DFT results

Hf₄AuGeC₂ (space group P6̄m2) by r²SCAN -> E_f -0.87 eV atom⁻¹
TaW₂B₆ (space group R3̄m) by GGA-PBEsol -> E_f -0.34 eV atom⁻¹
CaBa₂Br₆ (space group R3̄m) by SOGGA (remark: doubtful: it includes the strain energy of another functional's geometry) -> E_f -2.18 eV atom⁻¹
Li₂ZnSnSTe₃ (space group Cm) by GGA-PBEsol -> E_f -0.59 eV atom⁻¹
Mg₂Sn₄S₅Se (space group Pmm2) by r²SCAN -> E_f -0.76 eV atom⁻¹
MgSc₂SnO₆ (space group R3) by RPA@r²SCAN -> E_f -3.09 eV atom⁻¹
Rb2GaScO4 (space group P2/m) by LDA (remark: doubtful: it includes the strain energy of another functional's geometry) -> E_f -2.48 eV atom⁻¹
Ti₆InGa (space group P6̄m2) by SCAN+rVV10 -> E_f -0.29 eV atom⁻¹
Ni₂Bi (space group Fd3̄m) by GGA-PBEsol -> E_f 0.20 eV atom⁻¹
dititanium carbide (Ti₂C) (space group Fd3̄m) by r²SCAN -> E_f -0.79 eV atom⁻¹
AlGa₃S₄Te₂ (space group Cm) by GGA-PBEsol -> E_f -0.65 eV atom⁻¹
AgCdPO4 (space group I-4) by WC -> E_f -1.48 eV atom⁻¹